DFT results

* Ti2GeAs3 in P-4m2: PBEsol+DMFT max. long-lived d moment (PM state) 0.073 μB, largest instantaneous d-shell magnetic moment 1.601 μB, quasiparticle mass renormalisation 1.087